Calculated properties

compound  symmetry  system  functional  calculated band gap [eV]
Ir2Ge3  C2/c  on the lattice of Co2Ge3  LAK  0.0